{"compound": "Y3SbP2", "space_group": "P-3m1", "method": "r2SCAN", "average Bader volume of Y [Å³]": 15.6, "average Bader volume of Sb [Å³]": 39.3, "average Bader volume of P [Å³]": 31.9}
{"compound": "Hg5KCl11", "space_group": "C2/m", "method": "HSE06", "calculated direct band gap [eV]": 4.18, "calculated band gap including spin-orbit coupling [eV]": 3.86, "calculated lowest direct bandgap including spin-orbit interaction [eV]": 4.16}